Computed values

formula & symmetry & functional & remark & Na2CO3–Li2CO3 mixing energy (C2/m endmembers as reference) [meV atom⁻¹] \\
\hline
NaLiCO3 & C2/m & DFT-PBEsol & doubtful: it includes the strain energy of another functional's geometry & 55.86 \\